Computed values

YMnC₂ [Cmcm]; PBEsol; electron phonon coupling lambda (carriers by spin, minority) 0.58; transport electron phonon coupling (carriers by spin, minority) 0.69
NiSbF₅ [P-1]; r²SCAN+U and HSE06; strongest infrared line 340 cm-1; strongest infrared line's intensity 273 km/mol; total infrared intensity 1979 km/mol; highest polar longitudinal frequency 570 cm-1